Computed values

- alpha2-Au₃Zn (101): DFT (r2SCAN) workfunction 4.89 eV
- Zr₅Ge₂ (421̄) (C2/c, No. 15): DFT (r2SCAN) workfunction 3.63 eV
- BaSrScGaSnO₃ (102) (P4/nmm, No. 129): DFT (PBEsol) workfunction 2.37 eV
- YGe₃ (150) (Cmcm, No. 63): DFT (r2SCAN) workfunction 3.93 eV